Relaxed structures from a DFT study of the etch step (*Si)(*SiH)2Si• + CH2F2(g) → (*Si)(*SiH)2SiF + CH2F(g) (the dangling bond taking F from CH2F2) on Si(110), with one H on each top Si atom

They can include metastable forms, forms that only their symmetry keeps from distorting, and reference structures, such as a clean host or a free molecule. Many lattices were held, and may come from another functional. Learned potentials proposed many of the starting structures, and made any amorphous part.

A slab (1 C, 2 F, 25 H and 60 Si atoms, net moment 1 μB), relaxed in r2SCAN+rVV10 with the first 24 atoms held:
88
Lattice="11.531 0 0 0 10.8715 0 0 0 27.5" pbc="T T F"
H 0 0.874 6
H 3.844 0.874 6
H 7.687 0.874 6
H 1.922 3.203 6
H 5.766 3.203 6
H 9.609 3.203 6
H 0 6.309 6
H 3.844 6.309 6
H 7.687 6.309 6
H 1.922 8.639 6
H 5.766 8.639 6
H 9.609 8.639 6
Si 0 0 7.214
Si 3.844 0 7.214
Si 7.687 0 7.214
Si 1.922 4.077 7.214
Si 5.766 4.077 7.214
Si 9.609 4.077 7.214
Si 0 5.436 7.214
Si 3.844 5.436 7.214
Si 7.687 5.436 7.214
Si 1.922 9.513 7.214
Si 5.766 9.513 7.214
Si 9.609 9.513 7.214
Si 0 1.361 9.125
Si 3.844 1.361 9.125
Si 7.687 1.361 9.123
Si 1.922 2.718 9.127
Si 5.765 2.718 9.122
Si 9.609 2.719 9.127
Si 0 6.795 9.126
Si 3.844 6.794 9.128
Si 7.687 6.795 9.128
Si 1.922 8.153 9.127
Si 5.765 8.152 9.125
Si 9.609 8.153 9.126
Si -0.001 0.002 11.042
Si 3.844 0 11.042
Si 7.687 0 11.038
Si 1.921 4.079 11.044
Si 5.766 4.076 11.041
Si 9.609 4.078 11.044
Si -0.001 5.438 11.044
Si 3.845 5.434 11.048
Si 7.687 5.435 11.048
Si 1.921 9.516 11.042
Si 5.766 9.512 11.042
Si 9.61 9.515 11.041
Si 3.842 1.363 12.957
Si 7.689 1.354 12.956
Si 11.53 1.36 12.961
Si 1.919 2.719 12.961
Si 5.768 2.712 12.964
Si 9.608 2.718 12.961
Si 3.84 6.797 12.964
Si 7.692 6.798 12.965
Si 11.529 6.8 12.961
Si 1.919 8.157 12.96
Si 5.766 8.15 12.961
Si 9.611 8.163 12.964
Si 5.768 4.117 14.821
Si 1.919 4.086 14.871
Si 9.611 4.083 14.873
Si 3.842 5.423 14.878
Si 7.691 5.426 14.88
Si 11.529 5.429 14.867
Si 1.919 9.525 14.869
Si 5.766 9.525 14.863
Si 9.609 9.523 14.88
Si 3.842 10.864 14.861
Si 7.69 10.867 14.868
Si 11.529 10.867 14.873
H 0.006 0.872 16.083
H 3.848 0.868 16.076
H 7.682 0.899 16.057
H 1.911 3.213 16.085
H 9.618 3.212 16.086
H 3.852 6.295 16.09
H 7.682 6.3 16.09
H 11.53 6.299 16.082
H 9.61 8.646 16.088
H 1.926 8.655 16.085
H 5.755 8.652 16.077
H 5.924 10.821 17.724
F 7.554 9.715 18.095
C 6.636 10.625 18.532
F 7.292 0.909 18.825
H 6.171 10.242 19.444

A slab (1 C, 2 F, 25 H and 60 Si atoms, net moment 1 μB), relaxed in r2SCAN+rVV10 with the first 24 atoms held:
88
Lattice="11.531 0 0 0 10.8715 0 0 0 27.5" pbc="T T F"
H 0 0.874 6
H 3.844 0.874 6
H 7.687 0.874 6
H 1.922 3.203 6
H 5.766 3.203 6
H 9.609 3.203 6
H 0 6.309 6
H 3.844 6.309 6
H 7.687 6.309 6
H 1.922 8.639 6
H 5.766 8.639 6
H 9.609 8.639 6
Si 0 0 7.214
Si 3.844 0 7.214
Si 7.687 0 7.214
Si 1.922 4.077 7.214
Si 5.766 4.077 7.214
Si 9.609 4.077 7.214
Si 0 5.436 7.214
Si 3.844 5.436 7.214
Si 7.687 5.436 7.214
Si 1.922 9.513 7.214
Si 5.766 9.513 7.214
Si 9.609 9.513 7.214
Si -0.001 1.361 9.125
Si 3.844 1.36 9.126
Si 7.687 1.36 9.125
Si 1.922 2.718 9.127
Si 5.765 2.717 9.121
Si 9.609 2.718 9.127
Si 0 6.795 9.125
Si 3.843 6.797 9.125
Si 7.687 6.797 9.126
Si 1.921 8.153 9.125
Si 5.765 8.154 9.126
Si 9.61 8.153 9.126
Si -0.001 0.002 11.042
Si 3.843 -0.001 11.043
Si 7.688 0 11.042
Si 1.922 4.079 11.043
Si 5.765 4.082 11.034
Si 9.609 4.079 11.044
Si 0 5.436 11.043
Si 3.843 5.438 11.042
Si 7.687 5.438 11.044
Si 1.92 9.515 11.04
Si 5.766 9.514 11.045
Si 9.61 9.514 11.042
Si 5.765 2.716 12.946
Si -0.001 1.362 12.96
Si 3.842 1.359 12.959
Si 7.689 1.359 12.959
Si 1.922 2.719 12.961
Si 9.608 2.72 12.962
Si -0.001 6.794 12.961
Si 3.844 6.8 12.958
Si 7.686 6.797 12.963
Si 1.919 8.154 12.956
Si 5.766 8.159 12.968
Si 9.61 8.154 12.959
Si 5.762 4.1 14.842
Si 7.693 -0.001 14.872
Si 1.919 4.085 14.872
Si 9.61 4.081 14.878
Si 3.835 5.435 14.87
Si 7.693 5.429 14.877
Si 11.529 5.426 14.871
Si 1.922 9.52 14.864
Si 5.768 9.533 14.876
Si 9.608 9.522 14.866
Si 0 10.862 14.866
Si 3.839 10.866 14.87
H 0.005 0.86 16.081
H 3.823 0.873 16.078
H 7.711 0.88 16.077
F 5.747 3.136 16.146
H 1.925 3.213 16.085
H 9.611 3.208 16.09
H 0 6.299 16.084
H 3.842 6.304 16.086
H 7.685 6.3 16.091
H 1.92 8.647 16.077
H 9.61 8.649 16.079
H 5.766 8.66 16.09
H 5.861 0.367 17.899
C 5.853 1.274 18.493
H 4.995 1.928 18.582
F 7.039 1.897 18.569

A slab (1 C, 2 F, 25 H and 60 Si atoms, net moment 1 μB), relaxed in r2SCAN+rVV10 with the first 24 atoms held:
88
Lattice="11.531 0 0 0 10.8715 0 0 0 27.5" pbc="T T F"
H 0 0.874 6
H 3.844 0.874 6
H 7.687 0.874 6
H 1.922 3.203 6
H 5.766 3.203 6
H 9.609 3.203 6
H 0 6.309 6
H 3.844 6.309 6
H 7.687 6.309 6
H 1.922 8.639 6
H 5.766 8.639 6
H 9.609 8.639 6
Si 0 0 7.214
Si 3.844 0 7.214
Si 7.687 0 7.214
Si 1.922 4.077 7.214
Si 5.766 4.077 7.214
Si 9.609 4.077 7.214
Si 0 5.436 7.214
Si 3.844 5.436 7.214
Si 7.687 5.436 7.214
Si 1.922 9.513 7.214
Si 5.766 9.513 7.214
Si 9.609 9.513 7.214
Si 0 1.361 9.126
Si 3.843 1.36 9.124
Si 7.688 1.359 9.124
Si 1.922 2.719 9.127
Si 5.766 2.715 9.121
Si 9.609 2.718 9.126
Si 0 6.795 9.125
Si 3.843 6.795 9.127
Si 7.687 6.795 9.127
Si 1.921 8.152 9.126
Si 5.765 8.152 9.127
Si 9.61 8.152 9.126
Si 0.001 0.001 11.043
Si 1.921 4.079 11.044
Si 5.765 4.078 11.035
Si 9.61 4.079 11.043
Si 0 5.437 11.043
Si 3.844 5.437 11.047
Si 7.686 5.437 11.047
Si 1.921 9.512 11.042
Si 5.765 9.511 11.046
Si 9.611 9.513 11.041
Si 3.843 10.869 11.037
Si 7.688 10.868 11.038
Si 5.766 2.704 12.95
Si 0.002 1.359 12.963
Si 3.839 1.354 12.953
Si 7.692 1.355 12.953
Si 1.922 2.718 12.96
Si 9.611 2.716 12.957
Si 0.001 6.796 12.961
Si 3.844 6.803 12.963
Si 7.687 6.805 12.96
Si 1.919 8.158 12.962
Si 5.765 8.165 12.979
Si 9.613 8.157 12.961
Si 5.765 4.13 14.789
Si 3.837 0 14.868
Si 1.92 4.08 14.872
Si 9.613 4.083 14.866
Si 0.001 5.427 14.869
Si 3.837 5.426 14.874
Si 7.693 5.427 14.869
Si 1.922 9.522 14.872
Si 5.764 9.539 14.891
Si 9.612 9.523 14.871
Si 0.002 10.864 14.874
Si 7.694 10.868 14.866
H 0.001 0.866 16.086
H 3.807 0.899 16.06
H 7.723 0.892 16.062
H 1.924 3.212 16.088
H 9.608 3.215 16.082
H 3.859 6.295 16.088
H 7.674 6.293 16.085
H 11.529 6.297 16.084
H 1.926 8.649 16.084
H 5.766 8.665 16.102
H 9.607 8.651 16.085
H 5.829 2.179 17.056
F 5.719 0.465 18.093
C 5.642 1.828 18.077
F 4.378 2.184 18.436
H 6.345 2.226 18.815

A slab (1 C, 2 F, 25 H and 60 Si atoms, net moment 1 μB), relaxed in r2SCAN+rVV10 with the first 24 atoms held:
88
Lattice="11.531 0 0 0 10.8715 0 0 0 27.5" pbc="T T F"
H 0 0.874 6
H 3.844 0.874 6
H 7.687 0.874 6
H 1.922 3.203 6
H 5.766 3.203 6
H 9.609 3.203 6
H 0 6.309 6
H 3.844 6.309 6
H 7.687 6.309 6
H 1.922 8.639 6
H 5.766 8.639 6
H 9.609 8.639 6
Si 0 0 7.214
Si 3.844 0 7.214
Si 7.687 0 7.214
Si 1.922 4.077 7.214
Si 5.766 4.077 7.214
Si 9.609 4.077 7.214
Si 0 5.436 7.214
Si 3.844 5.436 7.214
Si 7.687 5.436 7.214
Si 1.922 9.513 7.214
Si 5.766 9.513 7.214
Si 9.609 9.513 7.214
Si 0 1.362 9.125
Si 3.844 1.36 9.124
Si 7.687 1.359 9.125
Si 1.922 2.718 9.126
Si 5.766 2.717 9.12
Si 9.609 2.718 9.126
Si 0 6.795 9.125
Si 3.844 6.794 9.129
Si 7.687 6.794 9.129
Si 1.922 8.152 9.126
Si 5.766 8.152 9.127
Si 9.609 8.152 9.126
Si 0 0.003 11.041
Si 1.921 4.079 11.043
Si 5.765 4.075 11.037
Si 9.609 4.078 11.043
Si -0.001 5.436 11.043
Si 3.844 5.434 11.049
Si 7.686 5.434 11.049
Si 1.92 9.515 11.04
Si 5.766 9.509 11.048
Si 9.611 9.515 11.041
Si 3.844 10.869 11.04
Si 7.688 10.869 11.041
Si 0 1.358 12.962
Si 3.842 1.357 12.957
Si 7.691 1.356 12.958
Si 1.922 2.717 12.959
Si 5.767 2.707 12.954
Si 9.61 2.718 12.961
Si -0.001 6.798 12.96
Si 3.839 6.798 12.965
Si 7.692 6.798 12.966
Si 1.918 8.158 12.957
Si 5.766 8.151 12.972
Si 9.612 8.16 12.961
Si 5.77 4.129 14.795
Si 1.919 4.083 14.869
Si 9.614 4.082 14.873
Si 0 5.429 14.868
Si 3.84 5.424 14.878
Si 7.696 5.426 14.881
Si 1.919 9.519 14.869
Si 5.765 9.524 14.877
Si 9.61 9.524 14.874
Si 0.001 10.865 14.873
Si 3.839 10.86 14.862
Si 7.688 10.865 14.869
H 0.005 0.868 16.085
H 3.824 0.865 16.072
H 7.687 0.876 16.076
H 1.912 3.208 16.082
H 9.62 3.209 16.085
H 0.002 6.299 16.083
H 3.854 6.288 16.095
H 7.68 6.294 16.094
H 1.924 8.647 16.082
H 9.609 8.649 16.085
H 5.764 8.658 16.095
H 5.744 2.025 17.435
H 4.138 2.893 17.532
C 4.981 2.465 18.084
F 5.556 3.446 18.833
F 4.511 1.503 18.925

A slab (1 C, 2 F, 25 H and 60 Si atoms, net moment 1 μB), relaxed in r2SCAN+rVV10 with the first 24 atoms held:
88
Lattice="11.531 0 0 0 10.8715 0 0 0 27.5" pbc="T T F"
H 0 0.874 6
H 3.844 0.874 6
H 7.687 0.874 6
H 1.922 3.203 6
H 5.766 3.203 6
H 9.609 3.203 6
H 0 6.309 6
H 3.844 6.309 6
H 7.687 6.309 6
H 1.922 8.639 6
H 5.766 8.639 6
H 9.609 8.639 6
Si 0 0 7.214
Si 3.844 0 7.214
Si 7.687 0 7.214
Si 1.922 4.077 7.214
Si 5.766 4.077 7.214
Si 9.609 4.077 7.214
Si 0 5.436 7.214
Si 3.844 5.436 7.214
Si 7.687 5.436 7.214
Si 1.922 9.513 7.214
Si 5.766 9.513 7.214
Si 9.609 9.513 7.214
Si -0.001 1.362 9.125
Si 3.844 1.36 9.125
Si 7.687 1.36 9.125
Si 1.922 2.718 9.127
Si 5.766 2.717 9.12
Si 9.609 2.719 9.126
Si 0 6.795 9.125
Si 3.844 6.794 9.128
Si 7.687 6.794 9.13
Si 1.921 8.152 9.126
Si 5.766 8.152 9.127
Si 9.609 8.152 9.127
Si 11.53 0.003 11.041
Si 1.92 4.079 11.044
Si 5.765 4.076 11.035
Si 9.609 4.079 11.043
Si -0.001 5.438 11.044
Si 3.844 5.435 11.048
Si 1.919 9.516 11.04
Si 5.767 9.509 11.048
Si 9.61 9.514 11.042
Si 3.844 10.868 11.041
Si 7.688 10.87 11.041
Si 7.687 5.435 11.051
Si 5.765 2.704 12.948
Si 3.84 1.356 12.957
Si 7.692 1.357 12.958
Si 11.529 1.36 12.961
Si 1.92 2.718 12.96
Si 9.61 2.721 12.961
Si 3.838 6.803 12.962
Si 7.693 6.794 12.973
Si 11.53 6.8 12.962
Si 5.768 8.149 12.971
Si 1.918 8.162 12.959
Si 9.61 8.16 12.963
Si 5.762 4.126 14.786
Si 1.916 4.084 14.869
Si 9.615 4.077 14.878
Si 3.836 5.424 14.869
Si 7.693 5.416 14.887
Si 11.528 5.43 14.867
Si 1.92 9.526 14.872
Si 5.767 9.526 14.873
Si 9.609 9.527 14.875
Si -0.001 10.869 14.873
Si 3.844 10.865 14.867
Si 7.687 10.87 14.871
H 0.001 0.873 16.084
H 3.848 0.875 16.076
H 7.682 0.883 16.078
H 1.916 3.215 16.084
H 9.635 3.198 16.083
H -0.001 6.299 16.083
H 3.856 6.287 16.089
H 7.667 6.283 16.102
H 1.922 8.65 16.083
H 5.766 8.66 16.092
H 9.608 8.653 16.087
F 7.451 3.338 17.837
H 5.893 2.08 17.865
H 5.528 3.867 18.021
C 6.196 3.042 18.288
F 6.25 2.936 19.641

A slab (1 C, 2 F, 25 H and 60 Si atoms, net moment 1 μB), relaxed in r2SCAN+rVV10 with the first 24 atoms held:
88
Lattice="11.531 0 0 0 10.8715 0 0 0 27.5" pbc="T T F"
H 0 0.874 6
H 3.844 0.874 6
H 7.687 0.874 6
H 1.922 3.203 6
H 5.766 3.203 6
H 9.609 3.203 6
H 0 6.309 6
H 3.844 6.309 6
H 7.687 6.309 6
H 1.922 8.639 6
H 5.766 8.639 6
H 9.609 8.639 6
Si 0 0 7.214
Si 3.844 0 7.214
Si 7.687 0 7.214
Si 1.922 4.077 7.214
Si 5.766 4.077 7.214
Si 9.609 4.077 7.214
Si 0 5.436 7.214
Si 3.844 5.436 7.214
Si 7.687 5.436 7.214
Si 1.922 9.513 7.214
Si 5.766 9.513 7.214
Si 9.609 9.513 7.214
Si 0.001 1.361 9.125
Si 3.845 1.36 9.125
Si 7.687 1.36 9.125
Si 1.923 2.718 9.127
Si 5.766 2.717 9.121
Si 9.609 2.717 9.125
Si 0.001 6.795 9.125
Si 3.844 6.794 9.129
Si 7.687 6.794 9.129
Si 1.922 8.152 9.126
Si 5.765 8.152 9.127
Si 9.61 8.152 9.126
Si 0.001 0.003 11.041
Si 1.922 4.077 11.044
Si 5.765 4.075 11.039
Si 9.61 4.079 11.041
Si 0.001 5.437 11.043
Si 7.687 5.434 11.049
Si 1.921 9.516 11.04
Si 5.766 9.509 11.047
Si 9.612 9.516 11.04
Si 3.845 10.87 11.042
Si 7.687 10.869 11.04
Si 3.844 5.434 11.05
Si 0.002 1.358 12.962
Si 3.841 1.355 12.961
Si 7.691 1.354 12.958
Si 1.922 2.717 12.961
Si 5.766 2.704 12.955
Si 9.611 2.715 12.953
Si 0.002 6.801 12.958
Si 3.839 6.797 12.967
Si 7.694 6.8 12.963
Si 5.765 8.15 12.97
Si 1.921 8.162 12.961
Si 9.614 8.162 12.96
Si 5.766 4.122 14.801
Si 1.918 4.081 14.872
Si 9.619 4.082 14.86
Si 0.003 5.431 14.863
Si 3.839 5.421 14.88
Si 7.696 5.421 14.873
Si 1.921 9.525 14.874
Si 5.766 9.522 14.874
Si 9.612 9.524 14.874
Si 0 10.868 14.876
Si 3.844 10.864 14.873
Si 7.688 10.861 14.868
H 3.85 0.873 16.081
H 7.685 0.867 16.077
H 11.528 0.873 16.086
H 1.906 3.211 16.086
H 9.635 3.203 16.068
H 3.858 6.285 16.098
H 7.684 6.283 16.094
H 11.526 6.299 16.081
H 1.921 8.647 16.083
H 9.61 8.646 16.083
H 5.768 8.652 16.088
H 7.26 2.851 17.325
C 7.784 2.986 18.278
F 8.727 2.01 18.401
H 8.274 3.961 18.371
F 6.89 2.843 19.292
